Computed values

Calculations on a (001)-oriented slab of Ca4 La1 Se5 (parent-cubic {100} orientation, thickness of about 15 Å, with replacement of the outermost calcium by magnesium) with HSE06 yield a work function of 3.6 eV.
With PBEsol+SOC, we obtain for the (110) face of orthorhombic Pu1 Sb2 (space group Cmce, #64) (4.3 Å thick film) a net magnetic moment of 1.6 μB per atom.